First-principles data

bare Cu(111), surface Cu atom (bonded to 9 Cu, and to C of the adsorbate; 0.1 Å above the adsorbate-free surface's top heavy atom; one of 3 alike) beside the adsorbed product of the step Mo(CO)6 → Mo(CO)5* + CO*, coverage 1.14 per nm² by r2SCAN+rVV10 (remark: the product may have lower forms) -> minimum bond distance r_min(Cu–Cu) 2.50 Å, maximum bond distance r_max(Cu–Cu) 2.56 Å, surface–adsorbate Cu–C bond length 2.02 Å